DFT (r2SCAN) predicts that AsCoTa4 (I422) has an inverse volume compressibility of 225 GPa. DFT (r2SCAN) gives Y2Pd21Si6 (Fm-3m) an average partial charge on yttrium by Bader partitioning of 1.84 e, an average partial charge on palladium by Bader partitioning of -0.46 e and an average partial charge on silicon by Bader partitioning of 0.99 e. DFT (r2SCAN) predicts that AmOS (Cmce) has an electron effective mass along b of 11 m0 and an electron effective mass me* along the c direction of 18 m0. DFT (r2SCAN) predicts that Ni2Sc3Y (Pmc2_1) has a per-atom electron population of the occupied Y(4d) states of 2.3, a mean energy of the filled yttrium 4d states measured from the Fermi level of -1.74 eV, a per-atom electron population of the occupied Sc(3d) states of 1.8, a mean energy of the filled scandium 3d states measured from the Fermi level of -1.46 eV, a per-atom electron population of the occupied Ni(3d) states of 8.9 and a mean energy of the filled nickel 3d states measured from the Fermi level of -2.14 eV. DFT (r2SCAN) predicts that Ba2O6SbTb (Fm-3m) has a ΔE(VB1–VB2) of 0.00 eV. r2SCAN+rVV10 predicts that Ag2K2Se4Sn (P2/c) has a bulk-to-shear modulus ratio of 2.49, a compressional wave velocity of 2.97 km/s, a transverse elastic wave velocity vt of 1.52 km/s, a Debye-averaged speed of sound of 1.70 km/s, a TD of 168 K and a minimum lattice thermal conductivity κ_min of 0.37 W m-1 K-1. DFT (r2SCAN) predicts that AgNTi3 (Pm-3m) has a DOS(EF) of 0.49 per eV per atom. DFT (r2SCAN) gives ScRhP (P-62m) a wavelength of the reflectance dip of 570 nm and a R_min at the reflectivity dip of 41 %. DFT (r2SCAN) gives CaNi9Zr2 (R-3m) a local magnetic moment on Zr of -0.07 Bohr magnetons. DFT (r2SCAN) gives BaGa2Rh3 (P6/mmm) a lightness (L*) of 78, an a* value of -3, a color parameter b* of 4 and a C* (CIELAB color) of 5. r2SCAN+rVV10 predicts that AuIRb2 (R-3m) has a per-atom electron population of the occupied Rb(4p) states of 6.0, a Rb 4p-band center vs. VBM (occupied states) of -9.76 eV, a per-atom electron population of the occupied Au(5d) states of 10, an Au 5d-band center vs. VBM (occupied states) of -1.01 eV, a per-atom electron population of the occupied I(5p) states of 5.7 and an I 5p-band center vs. VBM (occupied states) of -0.86 eV. DFT (r2SCAN) predicts that YZr3Rh4 (R-3m) has an elastic modulus c11 of 218 GPa, an elastic modulus c12 of 122 GPa, an elastic modulus c13 of 93.8 GPa, an elastic modulus c33 of 112 GPa, an elastic modulus c44 of 48.5 GPa and an elastic modulus c14 of 7.9 GPa. r2SCAN+U predicts that Cu2Mo3O12Yb (P2_1/m) has a μ0M of 0.096 T and a Fermi-level spin polarization of -100 %. DFT (r2SCAN) gives BCo2Zn2 (P4/mbm) an E_f of -0.05 eV per atom. r2SCAN+rVV10 gives the 119Sn Mössbauer parameters of BaFSe2Sn (P4/nmm) a Sn isomer shift relative to CaSnO3 or SnO2 of 2.69 mm/s, a quadrupolar splitting for Sn of 1.61 mm/s, an electric field gradient Vzz at Sn of -19.4 ×10²¹ V/m² and a tin electric field gradient (EFG) asymmetry parameter of 0.00. r2SCAN+U gives MnFe3Sn2(PO4)6 (R3) an energy separation to the next valence band of the same spin of 0.77 eV and an absolute energy difference between the majority- and minority-spin VBMs of 1.65 eV. DFT (r2SCAN) gives AsBa2Ge3Ru4 (Amm2) an average interband ε₂ between 800 and 2500 nm of 16. DFT (r2SCAN) gives As4SbSc5 (I4/m) a K0 of 86 GPa. r2SCAN + spin-orbit coupling predicts that sodium tellurate (Pbcn) has a spin-splitting energy ΔE (VB) of 0.00 meV, a linear spin-splitting coefficient for holes of 0.00 eV Å, a spin splitting of the conduction band of 0.00 meV and a spin-splitting coefficient αCB of 0.00 eV Å. r2SCAN+U gives Ag2PuCl6 (P42/mnm) a spin splitting between the valence band edges of 0.06 eV and a fully spin-polarised energy range at the bottom of the conduction band of 1.22 eV. DFT (r2SCAN) gives Ta6VW (I4/mmm) a K0 of 204 GPa. DFT (r2SCAN) predicts that Co2P2Y (P-3m1) has a volume of 15.2 A^3/atom. r2SCAN+U predicts that Br6CsNpRb2 (P2_1/c) has a per-atom electron population of the occupied Cs(5p) states of 6.0, a Cs 5p-band center vs. VBM (occupied states) of -7.99 eV, a per-atom electron population of the occupied Rb(4p) states of 6.0, a Rb 4p-band center vs. VBM (occupied states) of -10.61 eV, a per-atom electron population of the occupied Np(6d) states of 1.7 and a per-atom electron population of the occupied Np(5f) states of 4.2. DFT (r2SCAN) gives CaO3P (P2_1/c) an energy above the convex hull of 107 meV atom⁻¹, a cohesive energy of 5.64 eV per atom and a ρ of 2.57 g/cm³. DFT (r2SCAN) predicts that BaNpO4(OH)·H2O (P-1) has an elastic modulus c24 of -2.4 GPa, an elastic modulus c25 of 10.2 GPa, an elastic modulus c26 of 0.0 GPa, an elastic modulus c34 of -5.7 GPa, an elastic modulus c35 of -2.8 GPa and an elastic modulus c36 of -2.9 GPa. DFT (r2SCAN) predicts that Rh4Si2Y (Pnma) has a per-atom electron population of the occupied Y(4d) states of 2.0, a mean energy of the filled yttrium 4d states measured from the Fermi level of -3.17 eV, a per-atom electron population of the occupied Rh(4d) states of 8.4, a mean energy of the filled rhodium 4d states measured from the Fermi level of -2.81 eV, a per-atom electron population of the occupied Si(3p) states of 2.7 and a mean energy of the filled silicon 3p states measured from the Fermi level of -4.31 eV. DFT (r2SCAN) gives CrFe4Ta5 (P4/mmm) a mean atoms-in-molecules (AIM) basin volume for Ta of 14.9 Å3, a mean atoms-in-molecules (AIM) basin volume for Cr of 12.9 Å3 and a mean atoms-in-molecules (AIM) basin volume for Fe of 14.1 Å3. DFT (r2SCAN) predicts that ScNi6Si4 (P-6m2) has an unscreened free-electron (Drude) plasma energy of 3.15 eV, a smallest eigenvalue of the unscreened plasma frequency tensor of 2.91 eV, a first (lowest) plasmon energy of 19.10 eV, a solar absorptivity of the opaque material of 47 %, a daylight transmittance of a 10 nm film of 27 % and a spectral width of the hyperbolic regime of 0.00 eV. DFT (r2SCAN) predicts that Mo3Nb2W2 (C2/m) has a C_abs/V of a small sphere in water (400–700 nm) of 11 μm²/μm³ and a C_abs/V of a small sphere in water (700–1350 nm) of 4.0 μm²/μm³. In experiments on Mn2V2O7 (C2/m), the density is 3.79 g/cm³ (thortveitite type, pycnometry). r2SCAN+U predicts that thortveitite-type manganese pyrovanadate has a shear modulus of elasticity of 34.0 GPa, an elastic modulus of 91.6 GPa, a ν of 0.35, a ρ of 3.84 g/cm³, an inverse volume compressibility of 93.3 GPa and a universal elastic anisotropy (AU) of 0.96. DFT (r2SCAN) gives O7OsY3 (C222_1) an average spin moment per Os atom including induced moments of 2.85 Bohr magnetons. DFT (r2SCAN) predicts that Au3Sn (I4/mmm) has a computed SOC-corrected band gap of 0.00 eV.